{"formula": "tetragonal Ru₂Ta₃", "sg": "P4/mmm", "case": "+1% isotropic strain within the (100) plane", "xc": "PBE", "density of states N(E) averaged over approximately E_F ± 0.2 eV [states/eV per atom]": 0.957}
{"formula": "orthorhombic IrPtSi₂", "sg": "Pmn2₁", "xc": "r2SCAN", "density of states N(E) averaged over approximately E_F ± 0.2 eV [states/eV per atom]": 0.123}
{"formula": "L11 CuPt", "case": "-1% isotropic strain within the (0001) plane", "xc": "r2SCAN", "remark": "doubtful", "density of states N(E) averaged over approximately E_F ± 0.2 eV [states/eV per atom]": 0.376}
{"formula": "orthorhombic MoCrN₂", "sg": "Pmm2", "case": "-0.5% isotropic strain within the (001) plane", "xc": "r2SCAN", "density of states N(E) averaged over approximately E_F ± 0.2 eV [states/eV per atom]": 0.598, "average v_F [10⁵ m/s]": 3.630}
{"formula": "Ge2SbGaTe5", "sg": "P3m1", "xc": "r2SCAN", "density of states N(E) averaged over approximately E_F ± 0.2 eV [states/eV per atom]": 0.224}
{"formula": "trigonal Al₂Ti₄CN", "sg": "P-3m1", "xc": "WC", "density of states N(E) averaged over approximately E_F ± 0.2 eV [states/eV per atom]": 0.448}
{"formula": "cubic Fe", "sg": "Fm-3m", "xc": "rev-vdW-DF2", "remark": "doubtful", "density of states N(E) averaged over approximately E_F ± 0.2 eV [states/eV per atom]": 1.644, "average v_F [10⁵ m/s]": 3.726}
{"formula": "ThCr2Si2-type Ru₂BaAs₂", "xc": "PBE", "density of states N(E) averaged over approximately E_F ± 0.2 eV [states/eV per atom]": 0.364, "orientationally averaged unscreened plasma frequency [eV]": 2.865, "bare in-plane plasma frequency ω_p,ab [eV]": 3.094, "ħω_p,c [eV]": 2.342, "orientation-averaged ρλ product [10⁻¹⁶ Ω m²]": 27.40, "(ρλ)_ab [10⁻¹⁶ Ω m²]": 24.66}
{"formula": "Ag", "xc": "WC", "density of states N(E) averaged over approximately E_F ± 0.2 eV [states/eV per atom]": 0.264, "average v_F [10⁵ m/s]": 14.17}
{"formula": "NaCl-type InTe", "xc": "LDA (VWN)", "density of states N(E) averaged over approximately E_F ± 0.2 eV [states/eV per atom]": 0.496, "average v_F [10⁵ m/s]": 9.431}
{"formula": "tetragonal NbH", "sg": "I4/mmm", "xc": "rSCAN", "density of states N(E) averaged over approximately E_F ± 0.2 eV [states/eV per atom]": 0.418, "average v_F [10⁵ m/s]": 5.573}
{"formula": "orthorhombic RhNb", "sg": "Pmma", "case": "+4.5% shear, axes [010] and [100]", "xc": "PBEsol", "density of states N(E) averaged over approximately E_F ± 0.2 eV [states/eV per atom]": 1.017, "average v_F [10⁵ m/s]": 3.961, "strain-induced change in total energy [meV/atom]": 6.320, "shearing stress (τ) [GPa]": 3.055}